CaMg3La2Pt4 (C222) / revTPSS (remark: doubtful: it includes the strain energy of another functional's geometry) / energy of mixing from Mg2LaPt2 and Ca2LaPt2 in the I4/mmm structure: 9.443 meV/atom
RhCoAl2 (Fm-3m) / mBEEF / density of states within about 0.4 eV of the Fermi level: 0.375 states/eV per atom
HfRu2Ge (Fm-3m), Pb at the Ge position, 1 in 8 / r2SCAN / substitution energy: 1.71 eV
Rb2PdH2 (001) (I4/mmm), 12.7 Å film / PBEsol / ionization potential: 1.96 eV
LaCrCl6 (Fm-3m) / HSE06 (remark: doubtful) / mean electron mass: 0.67 electron masses
La5Ga2 (C2/c) / PBEsol / shortest distance between two atoms: 3.085 Å
beta-Al2TiO5 (Cmcm), Cr substituting for Al, 8.33% Cr / PBEsol+DMFT / largest lasting moment of a d shell in the paramagnet: 2.894 μB / largest instantaneous moment of a d shell: 3.048 μB
MgNbCo2 (P4/mmm) / PBEsol / volume: 13.9 Å³ per atom